HSEsol gives the (110) surface of MgPtCuIn [F-43m] (6.7 Å film) a calculated E_gap of 0.00 eV. r²SCAN predicts that Ti2Cu3NiAl2 [Pn-3m] has a mass per unit volume of 6.301 g/cm^3, an average distance from each atom to its closest neighbor of 2.575 Å, a cell parameter a of 5.947 Å, a Cu–neighbour distance averaged over the 8 closest atoms of 2.575 Å and a Ni–neighbour distance averaged over the 8 closest atoms of 2.575 Å.